Computed values

Crystal; Case; Functional; Result
alpha-Al₂O₃; Ca_Al-F_O associate, Q = +2, S = 1, ~C1; PBEsol on HSE06 geometries; "sum of Al atomic spin populations -0.01 electrons; sum of Ca atomic spin populations 0.03 electrons; sum of F atomic spin populations 0.00 electrons; sum of O atomic spin populations 1.98 electrons"
AlN; Li_Al-V_N associate, +2 charge state, S = 1/2, symmetry close to Cs; r2SCAN on HSE06 geometries; "sum of Al atomic spin populations 0.00 electrons; sum of Li atomic spin populations 0.03 electrons; sum of N atomic spin populations 0.98 electrons"